DFT results

Q: What does PET-OMat-S (machine-learned potential) give for a neutral Co monovacancy (V_Co) in Fe2CoSnN in P4/mmm (pure-element reservoirs, 30-atom supercell)?
A: The defect formation energy is -0.01 eV.

Q: What does DFT (PBEsol) give for a neutral Cr monovacancy (V_Cr) in CrTi3C2N2 in P4mm (pure-element reservoirs, 32-atom supercell)?
A: The defect formation energy is 2.34 eV.

Task: estimate the DFT (PBEsol) result for a neutral Sn monovacancy (V_Sn) (site 3 of 3) in ordered SnS0.2Te0.8 in C2/m (pure-element reservoirs, 30-atom supercell).
Answer: defect formation energy 0.77 eV

Task: estimate the MACE-MPA-0 (machine-learned potential) result for a neutral Al-on-As antisite (site 5 of 7) in In3Ga3AlAs7 in P1 (28-atom cell, from the pure elements).
Answer: defect formation energy 1.59 eV